Calculated properties

optB88-vdW//rev-vdW-DF2 gives the reaction Ru(cymene)(chd)* → Ru(cyclo[CH2CHCHCHCHCH])(cymene)* + H* on Ru(0001) precovered with 0.6 cymene per nm² (1.59 nm² cell, chd: 1,3-cyclohexadiene, cymene: p-cymene) (remark: the same calculation in rev-vdW-DF2 missed its lab check on clean surfaces' barriers; any barrier to entering the layer is left out) an apparent activation energy relative to the gas-phase reactant of -0.85 eV.